At the HSE06 hybrid DFT level, SnTiBa2O6 in Fm-3m, no. 225 (under 6 GPa) shows a computed band gap of 4.9 eV. At the r2SCAN meta-GGA level, LiNbO3-type ZnTiO3 in R3c shows a computed band gap of 3.3 eV. Experiment gives ZnTiO3 (R-3) a band gap of 3.06 eV.